First-principles data

compound & space group & case & functional & remark & result \\
\hline
orthorhombic HfO$_2$(100) film on an amorphous SiO$_2$ substrate & - & O atom (bonded to 3 Hf at 2.04 to 2.12 Å; 5.7 Å into the orthorhombic HfO2 from the interface) in a stack & HSE & one small model of the interface & intrinsic-atomic-orbital (IAO) charge of O (ground state) -0.78 e \\
HfN & No. 225 & gold replacing hafnium (Au$_{Hf}$) & r²SCAN & - & Bader charge of Au 0.16 e; magnetic moment of Au 0.0 μB; relaxation volume 5.2 Å³; shortest Au-N distance 2.25 Å; shortest Au-Hf distance 2.88 Å \\
amorphous WO$_3$, OH coverage 4.1 nm⁻² (native WOx model) & - & reaction OH* + Hacac → acac* + H2O (Hacac = acetylacetone (enol)), 1.46 nm² cell & rev-vdW-DF2//r2SCAN+rVV10 & not checked against measurements; one patch of a glass that a learned potential made; other bonds change too & reaction energy (from the separated reactants to the adsorbed products) 0.08 eV; reaction energy (from the separated reactants to the separated products) 0.65 eV; desorption energy of the gaseous product 0.57 eV \\
gaseous SnPhCl2 & - & name: dichloro(phenyl)tin & ωB97M-V//ωB97X-D3(BJ) & not checked against measurements & adiabatic electron affinity 3.31 eV \\
Sn_Ga with added H near the a-Al$_2$O$_3$/a-InGa$_3$Zn$_2$O$_8$ interface & - & 2.2 Å into the amorphous InGa3Zn2O8 from interface 1 & HSE & one site in one model; not checked against measurements & binding energy (positive if bound) relative to interstitial H 5.5 Å into the amorphous InGa3Zn2O8 (Fermi level at the VBM of amorphous InGa3Zn2O8) -0.30 eV; binding energy (positive if bound) relative to interstitial H 5.5 Å into the amorphous InGa3Zn2O8 (Fermi level at mid-gap of amorphous InGa3Zn2O8) -0.30 eV; binding energy (positive if bound) relative to interstitial H 5.5 Å into the amorphous InGa3Zn2O8 (Fermi level at the CBM of amorphous InGa3Zn2O8) -0.30 eV \\
α-cristobalite SiO2(101) with 4.9 single silanols per nm² & - & band of the O-H stretch of OH bonded to Hf and Zr (one mode per cell) at the reacting site after the step Hf-O-H* + ZrCl4 → Hf-O-ZrCl3* + HCl (earlier: HfCl4 binds at O-H and loses Cl as HCl, then H2O replaces the grafted group's Cl with OH, releasing HCl (three times)), 1.6 nm² cell & GGA-PBEsol & not checked against measurements; the product may have lower forms; rough, from few k-points & infrared intensity (per cell, summed over both in-plane directions) 120 km/mol \\
PdHg & No. 198 & r2SCAN structure & r²SCAN & - & product ρλ of resistivity and mean free path (constant mean free path) 13.0 ×10⁻¹⁶ Ω m² \\
gas-phase reaction Hf(GeH3)Cl3 → HfCl3 + GeH3 & - & - & ωB97M(2)//PBE0-D3(BJ) & not checked against measurements & bond dissociation enthalpy at 298 K 255.2 kJ/mol \\
LiPt & No. 187 & r2SCAN structure & LAK + Boltzmann transport with a constant mean free path & the same calculation in r2SCAN missed its lab check; the mean Hall coefficient's sign depends on the scattering that is assumed; so anisotropic that a polycrystal's value can lie far from the mean & ordinary weak-field Hall coefficient at 295 K (negative if electron-like) (field along a) -1.66 ×10⁻¹⁰ m³/C; ordinary weak-field Hall coefficient at 295 K (negative if electron-like) (field along c) 1.12 ×10⁻¹⁰ m³/C; ordinary weak-field Hall coefficient at 295 K (negative if electron-like) (averaged over directions) -0.729 ×10⁻¹⁰ m³/C \\
MgAl$_2$O$_4$ spinel & No. 227 & hydrogen replacing oxygen (H$_{O}$) & r²SCAN & - & Bader charge of the H atom (defect charge +1) -0.84 e; Bader charge of the H atom (defect charge -1) -0.90 e \\
ThCr2Si2-type LaIr$_2$Si$_2$ & - & r2SCAN structure & PBEsol + Boltzmann transport with a constant relaxation time & the same calculation in r2SCAN missed its lab check on Hall coefficients for a constant mean free path; so anisotropic that a polycrystal's value can lie far from the mean & ordinary weak-field Hall coefficient at 295 K (negative if electron-like) (field along a) 4.81 ×10⁻¹⁰ m³/C; ordinary weak-field Hall coefficient at 295 K (negative if electron-like) (field along c) 4.05 ×10⁻¹⁰ m³/C; ordinary weak-field Hall coefficient at 295 K (negative if electron-like) (averaged over directions) 4.56 ×10⁻¹⁰ m³/C \\
CuAl & No. 12 & titanium replacing aluminum (Ti$_{Al}$), the 4i Al site whose nearest neighbor is Cu at 2.43 Å, cell with β = 125° & r²SCAN & not checked against measurements & formation energy relative to that of Ti's most stable site (extreme Cu-rich limit, where a native defect costs no energy) 0.00 eV; formation energy relative to that of Ti's most stable site (extreme Al-rich limit, where a native defect costs no energy) 0.43 eV; formation energy relative to that of Ti's most stable site (chemical potentials midway between their two extremes) 0.00 eV \\